DFT results

## WNb4Ta18CrS16 (Pm, no. 6)
r2SCAN+rVV10 results
remark: the magnetic order is undecided
net magnetization: 0.05 μB per atom

## WInO4 (Cmmm, no. 65)
r2SCAN+U results
remark: the magnetic order is undecided
net magnetization: 0.17 μB per atom

## In2HfGeTe6 (P3)
r2SCAN+rVV10 results
enthalpy of formation: -0.50 eV atom⁻¹

## WAg4O5 (I4, no. 79)
HSE06 hybrid DFT results
computed energy gap: 2.54 eV